Simulation summary

Calculations on an O atom (of a hydroxyl; neighbours In at 2.16 Å (which has 6 O), In at 2.45 Å (6 O); H at 0.970 Å; 0.97 Å from the defect) at interstitial H (charge +1; as a hydroxyl; nearest metals In at 2.5 Å, In at 2.7 Å, Ga at 3.0 Å, In at 3.2 Å and In at 3.3 Å) in amorphous In-Ga-Zn-O (In:Ga:Zn = 1:4:1) with HSE06 ΔSCF on r2SCAN geometries (remark: a learned potential made the glass; without the cell's charged background, about 0.2 eV higher per unit of positive charge) yield a core-level O 1s binding-energy shift (relative to its element's mean in the defect-free film) of 0.57 eV.
With DD-PBE0 on r2SCAN+rVV10 geometries, we obtain for rutile-structured TiO$_2$ with Al-for-Ti and F-for-O substitutions (1 and 1, respectively, per 8-f.u. supercell) (lowest-energy configuration found, (001) film under +2% biaxial strain, space group Cm) (remark: not checked against measurements) a calculated band gap of 3.53 eV.
With r2SCAN, we obtain for a substitutional fluorine impurity at the oxygen site adjacent to a substitutional fluorine impurity at the oxygen site (F$_{O}$–F$_{O}$) in alpha-quartz SiO$_2$ (charge 0, C1 symmetry, local vibrational mode: the only one, mainly a stretch of Si-F, in a phonon gap) (remark: its lab check passed, but had no case like this; the structure may be metastable in r2SCAN) an isotope shift of the harmonic wavenumber (³⁰Si in place of ²⁸Si at a Si 1.57 Å from the defect's F) of -12.9 cm-1.
With LDA on r2SCAN+rVV10 geometries, we obtain for an unsupported (100) nanosheet comprising 10 cationic layers of t-HfO$_2$ (P42/nmc) (indexing cell: 3.6 × 3.6 × 5.2 Å, adsorbates: none) (remark: not checked against measurements) an energy of the crystal that it was cut from relative to the bulk monoclinic (P21/c) phase of 114.6 meV per cation.
Calculations on a substitutional hafnium impurity at the indium site (Hf$_{In}$) in InN (Δμ_Hf = -4.1 eV, Δμ_In = 0 eV, relative to the elemental phases) with r2SCAN with HSE06 band edges (remark: an unsure finite-size correction; not checked against measurements) yield a formation energy with Fermi level at valence band top (charge +1) of -1.31 eV and a formation energy with Fermi level in mid gap of -0.97 eV.
With LAK on r2SCAN geometries, we obtain for an In atom (with a share of the trapped electrons; neighbours O at 2.27, 2.27, 2.29 and 2.40 Å; nearest metal Zn at 2.68 Å; 1.6 Å from the defect) at an O vacancy (charge 0; the missing O was bonded to 1 In and 3 Zn; nearest metals Zn at 1.6 Å, In at 1.6 Å, Zn at 2.3 Å, Zn at 3.0 Å and Zn at 3.1 Å) in amorphous InGaZnO4 of low density (4.75 g/cm³) (remark: such values missed their lab check, which had only other elements; a learned potential made the glass; includes a lasting rearrangement of the glass) a quadrupole coupling C_Q of ¹¹⁵In of -210 MHz and a field-gradient asymmetry η of 0.24.
Calculations on the gas-phase dissociation Co(OMe) → Co + OCH3 with CCSD(T)//ωB97X-D3(BJ) (remark: not checked against measurements; a ground state's spin is unsure) yield a bond dissociation energy at 0 K of 3.22 eV.
With optB88-vdW//rev-vdW-DF2, we obtain for the decomposition of chemisorbed or physisorbed CH$_3$CH(CH$_3$)CH$_3$ to surface-bound CH$_3$CH(CH$_2$)CH$_3$ and H on Al/Ir-terminated IrAl(110) (remark: the same calculation in rev-vdW-DF2 missed its lab check) an activation barrier from the adsorbed reactant of 0.85 eV and an energy of the transition state relative to the gas-phase reactant of 0.30 eV.
With ωB97M-V//ωB97X-D3(BJ), we obtain for the removal of one oxygen atom from an isolated InOF molecule to leave InF (remark: not checked against measurements) a bond dissociation energy at 0 K of 1.88 eV.
Calculations on perovskite KNbO3 ((001) film at +3% biaxial strain, space group Amm2, pseudocubic axes a ≤ b, single domain at 0 K and fixed strain) with r2SCAN+rVV10 with PBEsol's Born charges and ε∞ (remark: this method missed its lab check; the cell is polar, so this may be a frozen ferroelectric's response) yield a permittivity between fields of ±1 MV/cm (normal to the film) of 57.5, a polarization induced by 1 MV/cm (normal to the film) of 5.00 μC/cm² and an energy density stored at 1 MV/cm (normal to the film) of 2.46 J/cm³.
Calculations on one impact of a neutral 50 eV Ar atom on (100)-oriented Si slab with a 2×1 reconstruction and every dimer atom singly terminated by Cl (incident at 75° from the normal, on a line that passes 0.97 Å from Cl 1.9 Å above the top and 0.70 Å from Cl 1.9 Å above the top, slab at 0 K) with r2SCAN molecular dynamics (remark: one trajectory, not a mean) yield a greatest depth of the Ar (below the host's highest atom, negative above it) of -3.66 Å, a closest approach of the projectile to any Cl atom of 1.86 Å, a greatest recoil energy of any of the slab's Si atoms of 2.24 eV and a greatest recoil energy of any of the slab's Cl atoms of 3.07 eV.
With harmonic transition-state theory on rev-vdW-DF2, we obtain for the reaction Mo((CH3)3CN)2(N(CH3)2)(NH3)* → Mo((CH3)3CN)2(N(CH3)2)(NH2)* + H* on Mo/N-terminated β-Mo2N(001) (remark: this method missed its lab check on barriers; the program warned about an electronic state; only an estimate, as no saddle converged) a log10 of the forward rate constant in s⁻¹ (200 °C) of 8.3, a log10 of the forward rate constant in s⁻¹ (300 °C) of 9.0, a log10 of the forward rate constant in s⁻¹ (400 °C) of 9.5 and a log10 of the backward rate constant in s⁻¹ (300 °C, per site at unit coverages) of -4.6.